Simulation summary

am-InGaZnO4, O atom (bonded to 1 In and 2 Ga; 3.04 Å from the defect) at an O vacancy with one H 2.3 Å away (charge -1; as H on metal; the missing O was bonded to 3 In and 1 Ga; the metals nearest to the vacant site are In at 1.9 Å, In at 1.9 Å, Ga at 2.1 Å, In at 2.6 Å and Ga at 3.6 Å) by HSE06 on r2SCAN geometries (remark: such values missed their lab check; a learned potential made the glass; it may ionize in a larger cell; metals trap two of the electrons, and in HSE06 such forms are almost never as stable as charge +1) -> NQCC C_Q for ¹⁷O 6.15 MHz
Si solute at the fcc Al Σ3 (111)[1-10] STGB (coherent twin), 1.21 solute atoms per nm² by DFT (r2SCAN) (remark: this method missed its lab check; the solute's site lies off the boundary plane) -> E_seg at the most stable site (reference: most stable site in bulk Al, negative = bound) -0.04 eV
Ru(0001), with a full layer of H in fcc hollows, N atom (bonded to 2 H and C, and to Ru of the surface) of intact adsorbed MeNH2, coverage 0.99 per nm² by PBEsol ΔSCF on r2SCAN+rVV10 geometries (remark: its lab check passed, but had no case like this) -> N 1s binding energy (referenced to the Fermi level, calibrated to one measured line) 399.66 eV
gas-phase dissociative ionization e⁻ + Te(NH2)(OtBu) → Te(OtBu) + NH2⁺ + 2 e⁻ by CCSD(T)//ωB97X-D3(BJ) (remark: not checked against measurements) -> thermochemical threshold at 0 K 13.54 eV
wurtzite AlN, silicon–vacancy defect pair (Si_Al–V_Al), charge 0, spin 1, about C1 symmetry, nucleus: N with 3 Al at 1.81 to 1.82 Å, 3.4 Å from the atom with the most spin by hybrid DFT (HSE06) -> smallest-magnitude principal value of the ¹⁴N hyperfine tensor 2.67 MHz, intermediate-magnitude principal value of the ¹⁴N hyperfine tensor 3.11 MHz, largest-magnitude principal component of the nitrogen-14 hyperfine interaction 13.8 MHz, core polarisation term of the ¹⁴N isotropic HFCC -3.73 MHz
the aqueous half-reaction [WOCl(OH)3(H2O)]⁻ + H⁺ + e⁻ ⇌ [WCl(OH)4(H2O)]⁻ by PBE0-D3(BJ)/SMD//B3LYP-D4 with 12 explicit outer waters (remark: the method's mean absolute error on like measurements is 0.19 V) -> standard redox potential (vs. SHE) -0.74 V
a single W adatom on Au(111) under 3% of biaxial compression by transition-state theory on RPBE with r2SCAN+rVV10's prefactor (remark: not checked against measurements; the adatom is metastable, as it's lower once it enters or rearranges the surface) -> per-path rate constant for hopping in the lowest-barrier direction at 25 °C 1.1e+10 s⁻¹, per-path rate constant for hopping in the lowest-barrier direction at 100 °C 3.1e+10 s⁻¹
a-InGaZnO (In:Ga:Zn = 1:1:4), O atom (bonded to 1 In, 1 Ga and 2 Zn at 1.84 to 2.25 Å), defect-free, quenched sample 5 by HSE06 on r2SCAN geometries (remark: such values missed their lab check; a learned potential made the glass) -> NQCC C_Q for ¹⁷O 3.18 MHz
amorphous In-Zn oxide (In:Zn = 1:2), metal with a share of the trapped electrons at an O vacancy holding one H (charge -1; with two electrons trapped on metals) by HSE06 ΔSCF on r2SCAN geometries (remark: not checked against measurements; a learned potential made the glass; without the cell's charged background, about 0.2 eV higher per unit of positive charge; most sites may ionize in a larger cell; some sites include a lasting rearrangement of the glass; most sites are probably less stable than at charge +1) -> Zn 2p binding energy minus its mean value in the defect-free film (minimum over 19 Zn sites) -0.53 eV, Zn 2p binding energy minus its mean over Zn atoms in the defect-free film, highest of 19 sites where the atom in question is Zn 0.77 eV, average Zn 2p binding energy shift of the 4 Zn atoms coordinated by 2 O, with respect to the Zn average in the defect-free film -0.03 eV, average Zn 2p binding energy shift of the 15 Zn atoms coordinated by 3 O, with respect to the Zn average in the defect-free film -0.08 eV
amorphous In-Ga-O with In:Ga = 2:1, In atom (bonded to 6 O; to 5 O without the defect; 3.74 Å from the defect) at an O vacancy holding one H (charge -1; as H on metal; the missing O was bonded to 2 In and 2 Ga; nearest metals In at 1.6 Å, In at 2.0 Å, Ga at 2.2 Å, Ga at 3.0 Å and Ga at 3.3 Å) by LAK on r2SCAN geometries (remark: such values missed their lab check, which had only other elements; a learned potential made the glass; it may ionize in a larger cell; metals trap two of the electrons, and in HSE06 such forms are almost never as stable as charge +1; includes a lasting rearrangement of the glass) -> ¹¹⁵In C_Q 155 MHz
CaF2 (Fm-3m), Zn migration by the interstitial mechanism, path: the lowest for long-range travel, charge +2 by hybrid DFT (HSE06) (remark: not checked against measurements) -> activation barrier for hopping 1.92 eV
La-doped tetragonal (P42/nmc) HfO2 with La on 6.25% of cation sites and compensating vacancies on 1.56% of O sites, clamped to the polar phase's (001) plane at -2% biaxial strain, in its own lowest orientation, one quasi-random Hf30La2O63 cell by r2SCAN+rVV10 (remark: this method missed its lab check; the tetragonal cell is distorted, and is tetragonal only on average) -> ΔE vs. polar Pca21 film 32.9 meV per formula unit
Mo replacing Cu at the coincident-site interface formed by Al-terminated θ-CuAl2(001) and O-terminated α-quartz SiO2(0001), substituting on the most open Cu site, one solute atom per 1.08 nm², matched at 3:5 surface cells, rotated by 15°, SiO2 strained by 3.5% and -0.4% by DFT (r2SCAN) (remark: not checked against measurements; an idealized interface, with no sites tried inside the SiO2; the partner has distorted) -> solute segregation energy, referenced to a substitutional site in bulk CuAl2 (negative values favour segregation) -0.81 eV
IrSi (Pnma), free-standing 0.86 nm diameter [001] nanowire, 26 atoms per repeat, as Ir13Si13, 300 K, current along the wire by RPBE on rescaled r2SCAN geometries (remark: not checked against measurements) -> ballistic-limit conductance (chemical potential shift Δμ = -0.2 eV) 2.06 G₀, ballistic-limit conductance (chemical potential shift Δμ = -0.1 eV) 2.48 G₀, ballistic-limit conductance (chemical potential shift Δμ = +0.1 eV) 2.32 G₀, ballistic-limit conductance (chemical potential shift Δμ = +0.2 eV) 2.33 G₀
amorphous In-Zn-O with In:Zn = 2:1, In atom (neighbours O at 2.08, 2.08, 2.16 and 2.29 Å; H at 1.81 Å; nearest metal In at 2.99 Å; 1.81 Å from the defect) at an O vacancy with one H 2.7 Å away (charge 0; as H on metal; the missing O was bonded to 3 In; the metals nearest to the vacant site are In at 1.7 Å, Zn at 2.4 Å, In at 2.5 Å, Zn at 2.5 Å and Zn at 3.2 Å) by LAK on r2SCAN geometries (remark: a learned potential made the glass; the structure isn't a minimum in HSE06; it may ionize in a larger cell; this form is never the stable one in HSE06) -> N_s↑ − N_s↓ in the atom's PAW sphere -0.006 electrons, p component of the local spin magnetization in the PAW sphere 0.000 electrons, net spin of d character in the atom's projector augmented-wave sphere 0.011 electrons
aqueous oxidation of the Si-H bond of SiH2(CH3)-H (a cluster model of hydrogen-rich SiC or SiCO) by H2O2, 3 further explicit waters, etchant at 1 mol/L, one-step oxidation by ωB97M-V/C-PCM//B3LYP-D4 (remark: this method missed its lab check) -> largest free energy barrier at 25 °C measured from the reactants or any preceding minimum 146.5 kJ/mol, per-bond log10 TST rate (rate in s⁻¹) for 1 M etchant at T = 25 °C -12.9
IM3 in the aqueous-phase reaction of HF2⁻ with the Si-N bond of Si(NHSiH3)2(NH2)-NHSiH3 (Si₃N₄ cluster model), 3 further explicit waters, etchant at 1 mol/L, associative path; at this point: adduct by ωB97M-V/SMD//B3LYP-D4 -> Wiberg bond index of the Si–N bond to the leaving group 0.55
N2O adsorbed on bare bixbyite Y2O3(111), coverage 0.52 per nm², intact by r2SCAN+rVV10 -> ΔE_ads (negative means binding) -0.54 eV
h-BN (P63/mmc), C on N's site next to O on N's site, at the measured lattice, charge +1, spin 1/2, about Cs symmetry, nucleus: B with 1 N at 1.40 Å, 1 C at 1.49 Å and 1 O at 1.49 Å, 1.49 Å from the atom with the most spin by DD-PBE0 on HSE06 geometries -> isotropic component of the boron-11 hyperfine interaction -21.3 MHz, axial part b of the boron-11 hyperfine tensor (where A∥ = a + 2b) -3.03 MHz, ¹¹B nuclear quadrupole coupling eQV_zz/h -3.98 MHz, Voronoi atomic spin population ρ 0.060 electrons
Si2H6 adsorbed on bare β-Si3N4(0001), coverage 0.67 per nm², intact by r2SCAN+rVV10 (remark: the surface is metastable, as it has a lower form; at best metastable, as a reacted form is lower in r2SCAN+rVV10; some Bader basins are ill defined) -> net charge of the adsorbed species by Bader partitioning 0.01 e
the aqueous cleavage of the Si-Si bond of SiH2F-SiH3 (a cluster model of silicon) by OH⁻ with N(CH3)4⁺, 3 further explicit waters, etchant at 1 mol/L, its parts already together, associative path by LC-ωPBE-D3(BJ)/SMD//B3LYP-D4 (remark: this method missed its lab check) -> G(reactant complex) − G(separated reactants) at 25 °C 28.6 kJ/mol, Gibbs free energy of the intermediate (adduct) relative to the separated reactants at 25 °C -21.8 kJ/mol, ΔG(TS2) vs. separated reactants (Si-Si breaks, H transfer, 25 °C) 19.2 kJ/mol, Gibbs free energy of the product complex relative to the separated reactants at 25 °C -113.3 kJ/mol
gaseous La(OAc)3, name: tris(acetato)lanthanum by G0W0@ωB97X-D3(BJ)//ωB97X-D3(BJ) (remark: not checked against measurements) -> BE of occupied level 7 (levels counted from the highest, degeneracies grouped) 16.0 eV, BE of occupied level 8 (levels counted from the highest, degeneracies grouped) 16.0 eV, BE of occupied level 9 (levels counted from the highest, degeneracies grouped) 16.1 eV, BE of occupied level 10 (levels counted from the highest, degeneracies grouped) 16.4 eV, BE of occupied level 11 (levels counted from the highest, degeneracies grouped) 18.2 eV, BE of occupied level 12 (levels counted from the highest, degeneracies grouped) 24.0 eV
gaseous Al(OAc), name: (acetato)aluminium by binary-encounter-Bethe (BEB) theory on Hartree-Fock orbitals with an ωB97M-V threshold (remark: this method missed its lab check) -> maximum total EI cross section 9.64 Å²
B diffusion along the Σ11 (113)[1-10] symmetric tilt grain boundary in bcc Mo by DFT (r2SCAN) (remark: this method missed its lab check) -> diffusion activation energy along [1-10], including any defect formation 2.06 eV, diffusion activation energy along [33-2], including any defect formation 3.91 eV, activation energy difference relative to bulk diffusion, along the easiest direction 0.78 eV, effective boundary activation energy with segregation, Q_gb + E_seg, minus the bulk activation energy (lowest-Q direction) -2.97 eV